Calculated properties

r²SCAN gives the (10-11) surface of Ni3In2S2 (nickel indium sulfide) (R-3m) (terminated by half a layer of NiIn over S) an outward shift δz of outer In atoms with respect to mid-slab of -0.22 Å and an outward shift δz of outer Ni atoms with respect to mid-slab of -0.41 Å.
r²SCAN predicts that the (11-20) surface of SrZn2F6 (strontium zinc fluoride) (P-31m) (terminated by 2 F over F) has an outward shift δz of outer F atoms with respect to mid-slab of -0.14 Å.
r2SCAN+U predicts that the (010) surface of Mn2VO3(PO4) (Cm) (ending in Mn over O) has an outward shift δz of outer Mn atoms with respect to mid-slab of -0.27 Å.
r²SCAN predicts that the (010) surface of KGeON (Pca21) (terminated by K over O) has an outward shift δz of outer K atoms with respect to mid-slab of 0.01 Å.
r²SCAN gives the (001) surface of Cs2Li2GeO4 (P-1) (terminated by Cs over O) an outward shift δz of outer Cs atoms with respect to mid-slab of -0.18 Å.
r2SCAN+rVV10 gives the (10-1) surface of Ca5SnTe6 (calcium tin telluride) (C2/m) (terminated by Ca5SnTe6 over Ca5SnTe6) an outward shift δz of outer Te atoms with respect to mid-slab of 0.05 Å, an outward shift δz of outer Ca atoms with respect to mid-slab of -0.12 Å and an outward shift δz of outer Sn atoms with respect to mid-slab of -0.10 Å.
r²SCAN gives the (101) surface of Sc5Se7 (scandium selenide) (C2/m) (terminated by Se over Se, Se and Sc) an outward shift δz of outer Se atoms with respect to mid-slab of -0.19 Å.
r²SCAN gives the (10-1) surface of AgP2 (silver phosphide) (P21/c) (terminated by Ag over P) an outward shift δz of outer Ag atoms with respect to mid-slab of -0.71 Å.
r2SCAN+U predicts that the (110) surface of Ni2V2O7 (C2/m) (ending in O over O and Ni) has an outward shift δz of outer O atoms with respect to mid-slab of 0.08 Å.
r²SCAN predicts that the (310) surface of ordered Hg0.2Cd0.8O (I4/m) (terminated by HgCd4O5 over HgCd4O5) has an outward shift δz of outer Cd atoms with respect to mid-slab of 0.00 Å and an outward shift δz of outer Hg atoms with respect to mid-slab of 0.18 Å.
r²SCAN gives the (100) surface of HoNiSi2 (holmium nickel silicide) (Cmcm) (terminated by HoNiSi2 over HoNiSi2) an outward shift δz of outer Ho atoms with respect to mid-slab of -0.09 Å, an outward shift δz of outer Ni atoms with respect to mid-slab of -0.03 Å and an outward shift δz of outer Si atoms with respect to mid-slab of 0.11 Å.
r²SCAN gives the (110) surface of Ti4C3N (Pm-3m) (terminated by half a layer of Ti2C2 over Ti2CN) an outward shift δz of outer Ti atoms with respect to mid-slab of -0.24 Å and an outward shift δz of outer C atoms with respect to mid-slab of -0.12 Å.
r²SCAN predicts that the (110) surface of L12 Zr3In (terminated by half a layer of ZrIn over 2 Zr) has an outward shift δz of outer Zr atoms with respect to mid-slab of -0.19 Å and an outward shift δz of outer In atoms with respect to mid-slab of -0.01 Å.
r2SCAN+U+rVV10 gives the (10-1) surface of Mo2NCl7 (P-1) (terminated by half a layer of N over 2 Cl, 2 Cl, MoCl2, Mo, 2 Cl, Mo, MoCl2, 2 Cl, 2 Cl, 2 N, 2 Cl, 2 Cl, MoCl2 and Mo) an outward shift δz of outer N atoms with respect to mid-slab of -0.07 Å.
r²SCAN predicts that the (001) surface of Cu2O (I41/amd) (ending in Cu over O) has an outward shift δz of outer Cu atoms with respect to mid-slab of -0.25 Å.
r²SCAN predicts that the (110) surface of FeTe2 (iron telluride) (Pa-3) (terminated by half a layer of Te over FeTe and Te) has an outward shift δz of outer Te atoms with respect to mid-slab of -0.08 Å.
r²SCAN predicts that the (10-10) surface of Ta4AlC3 (P63/mmc) (ending in Al (out of Ta4Al) over 4 Ta (out of Ta4Al) and 6 C) has an outward shift δz of outer Al atoms with respect to mid-slab of -0.11 Å.
r2SCAN+rVV10 gives the (010) surface of Ca6Se5S (C2/m) (terminated by Ca2Se2 over Ca2SeS) an outward shift δz of outer Ca atoms with respect to mid-slab of -0.18 Å and an outward shift δz of outer Se atoms with respect to mid-slab of 0.03 Å.
r²SCAN predicts that the (11-23) surface of Ni2In-type Cu2In (terminated by half a layer of CuIn over Cu) has an outward shift δz of outer Cu atoms with respect to mid-slab of -0.80 Å and an outward shift δz of outer In atoms with respect to mid-slab of -0.31 Å.
r2SCAN+rVV10 gives the (110) surface of AgC6F5 (Cmcm) (ending in F over F, C, CF and C) an outward shift δz of outer F atoms with respect to mid-slab of -0.01 Å.
r2SCAN+rVV10 gives the (100) surface of AgInGa4Te8 (C2) (ending in Te (out of GaTe2) over GaTe (out of GaTe2) and Te) an outward shift δz of outer Te atoms with respect to mid-slab of 0.05 Å.
r²SCAN predicts that the (100) surface of Mg3RhPd2 intermetallic (P4/mmm) (terminated by half a layer of Mg over RhPd2) has an outward shift δz of outer Mg atoms with respect to mid-slab of -0.12 Å.
r²SCAN gives the (100) surface of VCr2Ga intermetallic (Ama2) (terminated by half a layer of Cr over VCrGa, pattern: 1 of 2 that end so) an outward shift δz of outer Cr atoms with respect to mid-slab of -0.04 Å.
r²SCAN gives the (100) surface of SrMgO2 (Pnma) (ending in Mg (out of SrMg) over half a plane of O, Sr (out of SrMg), O, O, SrMg, 2 O, SrMg and O) an outward shift δz of outer Mg atoms with respect to mid-slab of -0.22 Å.